{"compound": "fluorine at the Σ7 (321)[1̄11] symmetric tilt grain boundary in fcc iridium", "system": "on an Ir site at a distance of 1.8 Å from the grain boundary plane, 1 solute atom per 0.83 nm² of boundary", "method": "r2SCAN meta-GGA", "remark": "this method missed its lab check", "solute binding energy relative to a substitutional site in bulk Ir, negative if bound [eV]": -1.34}